DFT results

[DFT-HSE06] SnP2O7 in R-3: calculated bandgap = 6.26 eV
[r2SCAN+rVV10] IrPtSnSiSb in Pnma: enthalpy of formation = -0.42 eV per atom
[DFT-r2SCAN] Mn3Si in Pm-3n, (100) surface: surface energy γ = 1.72 J/m2
[r2SCAN+rVV10] BiVSiO6 in P-6c2: atomic volume = 13.1 Å³/atom
[DFT-r2SCAN] Nb2V5O10 in P-1: atomic volume = 11.2 Å³/atom
[r2SCAN+U+rVV10] AgVO₅N in No. 11 (remark: the magnetic order is undecided): net magnetization = 0.12 Bohr magnetons per atom
[DFT-r2SCAN] Al₃Ni₂Y₃O₁₂ in No. 230: largest atom-resolved magnetic moment = 2.06 Bohr magnetons, saturation magnetisation μ_0M_s = 0.31 T
[r2SCAN+rVV10] ZnLaSiSb in No. 129: enthalpy of formation = -0.67 eV per atom
[r2SCAN+U+rVV10] TiW2O7 in Cmmm (remark: the magnetic order is undecided): largest atom-resolved magnetic moment = 0.65 Bohr magnetons, saturation magnetisation μ_0M_s = 0.00 T, modulus of the electron spin polarization P(E_F) = 0.00 %, energy gain of the FM state over the most stable alternative spin configuration = -1 meV per magnetic atom
[DFT-r2SCAN] Hf₂GeN₄ in No. 65: ρ = 9.48 g/cm³, energy above the convex hull of competing phases = 15 meV per atom, E_coh per atom = 6.40 eV per atom, DOS at E_F = 0.07 per eV per atom
[DFT-r2SCAN] Cu5Si2S in Cmcm: atomic volume = 14.2 Å³/atom
[DFT-r2SCAN] Ni2CuC2 in P-3m1: ρ = 7.11 g/cm³, energy above the convex hull of competing phases = 152 meV per atom, E_coh per atom = 5.53 eV per atom, DOS at E_F = 0.70 per eV per atom